Simulation summary

With HISS, we obtain for the Ca<sub>Si</sub> defect in 4H-SiC (Si_k site, net magnetic moment 2 μB when the charge is 0 and 1 μB when it is -1) (remark: the spin is unsure; such values missed their lab check) an E(q = 0, R<sub>eq</sub> of q = -1) − E(q = 0, R<sub>eq</sub> of q = 0) of 0.49 eV, a Huang–Rhys factor in charge state 0, starting from the geometry of charge state -1 of 8.5, a ħω_eff, charge state q = 0, along the 0/-1 configuration coordinate of 52 meV, an E(q = -1, R<sub>eq</sub> of q = 0) − E(q = -1, R<sub>eq</sub> of q = -1) of 0.51 eV, a Huang–Rhys factor in charge state -1, starting from the geometry of charge state 0 of 8.5 and a ħω_eff, charge state q = -1, along the 0/-1 configuration coordinate of 54 meV.